DFT results

When Al3Ga3PAs2Sb3 (Cm) is calculated with DFT-LDA (remark: doubtful: it includes the strain energy of another functional's geometry), the ΔH_mix relative to Ga₆PAs₂Sb₃ (Cm) and Al₆PAs₂Sb₃ (Cm) is 20.72 meV per atom.
We ran HSE on AlGa₅PAs₂Sb₃ (Cm) and found that its ΔH_mix relative to Ga₆PAs₂Sb₃ (Cm) and Al₆PAs₂Sb₃ (Cm) is 9.519 meV per atom.